First-principles data

In the lab, InLiTe2 (chalcopyrite, I-42d) shows a band gap of 1.46 eV. We ran HSE on InLiTe2 (No. 33) and found that its computed E_gap is 2.35 eV. We ran r2SCAN+rVV10 on CuBe2BS4 (I-4) and found that its D_calc is 3.22 g/cm³, its energy relative to the most stable decomposition products is 40 meV per atom and its cohesive energy (E_coh) is 4.61 eV atom⁻¹. When Si2CN4 (No. 176) is calculated with r2SCAN+rVV10, the ΔEf is -0.59 eV atom⁻¹. When KNaTaWO6 (R3m) is calculated with phonons alone in PBEsol, at 300 K, the electron MFP at 300 K is 15.6 nm. When IrCoGd2B4 (No. 11) is calculated with r2SCAN+rVV10, the ΔEf is -0.60 eV atom⁻¹. When BaLaSe2 (R-3m) is calculated with GGA-PBEsol, the incompressibility is 57 GPa. We ran PBEsol, with HSE06's band energies on HoTlTe2 (No. 166) and found that its μe ∥ c in a uniaxial crystal is 23 cm²/(V s). When Zn3CuLuCaAs4 (No. 156) (temperature: 900, bands: hse06, carriers: electrons, doping: 19) is calculated with strained cells' levels (r2SCAN, without spin-orbit coupling), the deformation potential Ξ of the conduction band is 3.7 eV. We ran r²SCAN on the (001) surface of CsTlZnSiTe4 (C2/c) and found that its ionization energy is 4.57 eV. We ran r²SCAN on Zn7O6S (P21) and found that its ΔEf is -1.51 eV atom⁻¹. We ran strained cells' stresses (r2SCAN+rVV10) on ZnSb2 (No. 14) (temperature: 600, bands: hse06, carriers: holes, doping: 19) and found that its P-wave modulus (AMSET input) is 79 GPa. When Ga2CaP2 (No. 10) is calculated with r²SCAN, the ΔEf is -0.80 eV atom⁻¹. When TlPb2LaSnSe4S (R3m) (gap: HSE06, wavelength: 365, period: 100, width: 30, height: 150) is calculated with an index that was given by hand (remark: with an index that was given by hand), the TM transmittance of the wire-grid polarizer at 365 nm is 58 %, the 365 nm refractive index (RI) of the film is 4.02 and the film k at 365 nm is 2.46. When Sr6NdAl7O18 (R-3) is calculated with r²SCAN (remark: 4f moments left out), the net magnetization is 0.00 Bohr magnetons per atom. When the (110) surface of Ir2MgO4 (No. 227) is calculated with r²SCAN, the surface energy γ is 1.50 J/m^2. We ran r²SCAN on the (111) surface of La5Sn2O12 (C2/m) and found that its surface energy γ is 0.88 J/m^2.